Calculated properties

C at the asymmetric 61.9° grain boundary (1 -5 5)/(-7 -1 1) (Σ17) in bcc Mo (lowest arrangement found, 1.41 solute atoms per nm²) was studied in DFT (PBEsol) (remark: not checked against measurements), where its E_seg relative to the most stable site in bulk Mo, averaged per solute atom (negative if bound) equals -2.44 eV.